Computed values

Ta(NH3)Cl3* → TaCl3* + NH3* on the N-terminated ε-TaN(10-11) surface by RPBE//rev-vdW-DF2 -> barrier height from the adsorbed reactant to the transition state 0.85 eV
HfO2:Ba (Pca2₁, 3.12% cation-site substitution, 1.56% of O sites vacant for charge balance), (111) film at +2% biaxial strain, one quasi-random Hf31BaO63 cell, single domain, axis 1 the long one and 3 along the polarization as counted from fluorite by r2SCAN+rVV10 -> frozen-ion piezoelectric constant e33 0.57 C m⁻², e33 (internal-strain contribution) -2.02 C m⁻², clamped-ion C33 421 GPa
the gas-phase reaction SnH3(vinyl) → SnH3 + vinyl by CCSD(T)//PBE0-D3(BJ) (remark: not checked against measurements) -> bond-breaking enthalpy at 298 K 317.4 kJ/mol
an isolated pair of neutral C and Rh atoms, lowest electronic state found, the interaction energy over the bare nuclei's repulsion by scalar-relativistic r2SCAN (remark: not checked against measurements) -> screening function Φ(R = 0.45 Å) 0.0869, screening function Φ(R = 0.5 Å) 0.0717, screening function Φ(R = 0.6 Å) 0.0489, screening function Φ(R = 0.7 Å) 0.0317, screening function Φ(R = 0.8 Å) 0.0195, screening function Φ(R = 0.9 Å) 0.0115
one Mo atom on free-standing monolayer h-BN with a single B vacancy, at 6% biaxial tension by r2SCAN+rVV10 (remark: not checked against measurements; leaving the opening costs more) -> Eb for penetration through the sheet, from the landing site 0.54 eV
amorphous SiO2 with 4.1 F per nm², surface Si atom (bonded to 3 O, and to Cl of the adsorbate; 3.3 Å below the adsorbate-free surface's top heavy atom) beside reacted MoOCl4 (split into Cl3MoO (on O) and Cl (on Si)), coverage 0.69 per nm² by r2SCAN ΔSCF on r2SCAN+rVV10 geometries (remark: its lab check passed, but had no case like this; one small patch, and a learned potential made the glass; the surface is metastable, as it has a lower form; other products may be lower) -> Si 2p3/2 core-electron binding energy (CEBE) from the adsorbate-free substrate's vacuum level on a scale anchored to one measured line 109.40 eV, XPS chemical shift of Si 2p3/2 from the substrate component -0.11 eV, initial-state contribution to the Si 2p3/2 core-level shift relative to the substrate peak 0.18 eV, final-state term of ΔEB(Si 2p3/2) relative to the substrate peak -0.29 eV
rock-salt MgO, S on the O site (SO), neutral, 1e20 defects/cm³ by r2SCAN + T-matrix and Boltzmann transport (remark: this method missed its lab check) -> κL at 200 K 64.4 W/(m K), κL at 400 K 32.0 W/(m K), κL at 600 K 21.1 W/(m K)
amorphous indium gallium zinc oxide with an atomic ratio of In:Ga:Zn = 1:4:1, In atom (bonded to 5 O; 2.85 Å from the defect) at interstitial H (charge -1; as H on metal; nearest metals Ga at 1.6 Å, Zn at 2.5 Å, Ga at 2.7 Å, In at 2.9 Å and In at 3.3 Å) by r²SCAN (remark: not checked against measurements; a learned potential made the glass; usually not the lowest form at this charge; without the cell's charged background, about 0.2 eV higher per unit of positive charge; with the core hole its sign may differ) -> initial-state In 1s core-level shift (CLS) from the mean In binding energy in the defect-free film 0.23 eV, defect-induced initial-state shift in the In 1s binding energy of the same atom -0.01 eV
monoclinic (P21/c) Hf0.25Zr0.75O2 with uncompensated vacancies on 3.12% of the O sites, stress-free, one quasi-random Zr24Hf8O62 cell by HSE06 on r2SCAN+rVV10 geometries (remark: not checked against measurements) -> theoretical E_gap (counting any defect levels) 1.58 eV
(100) face of β-ZrF4, ligand transfer F* + AlCl(CH3)2 → Cl* + AlF(CH3)2, which hands Cl to a top Zr atom (originally bonded to 6 F), 1.54 nm² cell by transition-state theory on rev-vdW-DF2//r2SCAN+rVV10 (remark: r2SCAN+rVV10 missed its lab check on barriers; a higher saddle may lie on the way; a lower path may exist; the products lie above the transition state) -> log10 k (k in s⁻¹) at 150 °C, starting from the adsorbed state 9.5, log10 k (k in s⁻¹) at 250 °C, starting from the adsorbed state 10.1, log10 k (k in s⁻¹) at 350 °C, starting from the adsorbed state 10.5
trigonal YOF, Si on the O site (SiO) by HSE (remark: a charge may not be stable; the carriers may be the host's own; the host's gap may be too narrow) -> trap level Et − Ev (3−/2−) 6.50 eV, trap depth Ec − Et (3−/2−) 0.13 eV
a-Si3N4 (4.3 NH2/nm², 4.3 NH/nm²) after the reaction N-H* + MoCl5 → N-MoCl4* + HCl, H2 adsorbed, 1.16 nm² cell by transition-state theory on r2SCAN+rVV10 (remark: not checked against measurements; one patch of a glass that a learned potential made; the precursor's own reaction is doubtful; the slab has a lower form) -> log10(ν_des / s⁻¹) for desorption of the intact molecule at 250 °C 12.6, log10 of the rate constant for non-dissociative desorption in s⁻¹ at 150 °C 12.7, log10 of the rate constant for non-dissociative desorption in s⁻¹ at 250 °C 12.7, log10 of the rate constant for non-dissociative desorption in s⁻¹ at 350 °C 12.6, log10 of the rate constant for non-dissociative desorption in s⁻¹ at 450 °C 12.6
diamond cubic Si [Fd-3m, cubic], substitutional Cu dopant (CuSi), charge -1 by r²SCAN (remark: such values missed their lab check; the ground state's spin is unsure; one k-point can split like atoms by about 0.3 eV; the frozen core may make Si's shifts 10 to 20% too large) -> initial-state Si 2p core-level binding-energy shift relative to the perfect crystal, averaged over 3 atoms 3.9 Å from the defect center -0.45 eV, initial-state chemical shift of the silicon 2p binding energy for one atom 4.0 Å from the centre of the defect, referenced to the perfect lattice -0.40 eV
monoclinic ZrO2 [P21/c], interstitial O next to interstitial O, charge +1, spin 1/2, about C1 symmetry, nucleus: O with 1 O at 1.45 Å and 3 Zr at 2.19 to 2.30 Å, part of the defect, 4.73 Å from the atom with the most spin by HSE -> ¹⁷O principal hyperfine coupling constant (smallest in magnitude) -0.06 MHz, ¹⁷O principal hyperfine coupling constant (middle by magnitude) 0.10 MHz, ¹⁷O HFC principal value Aii (greatest in magnitude) 0.19 MHz, core-polarisation term of the isotropic ¹⁷O HFCC -0.03 MHz
face-centered cubic Pt, O_i migration, path: the lowest for long-range travel by RPBE (remark: the same calculation in PBEsol missed its lab check) -> lowest principal value of the migration dipole tensor, P_saddle − ⟨P_ground⟩ with the ground state averaged over its orientations (positive when it dilates the lattice) -2.1 eV, intermediate principal component of the activation elastic dipole, saddle point minus orientation-averaged ground state (positive if it expands the crystal) 4.0 eV, ΔP_max, largest principal elastic dipole of the transition state after subtracting the orientation-averaged ground-state dipole (positive for dilatation of the crystal) 4.0 eV
orthorhombic NiSi (nickel silicide) [Pnma, orthorhombic], W on the Ni site (WNi) by PBEsol + defect scattering theory (remark: not checked against measurements) -> average residual resistivity per at.% over crystal directions, dilute limit 24.5 μΩ cm per at.%